{"compound": "CdHgZnTe3", "space_group": "Imm2", "method": "MACE-MPA-0 (machine-learned potential)", "remark": "without LO-TO splitting", "highest zone-center phonon frequency [cm⁻¹]": 157}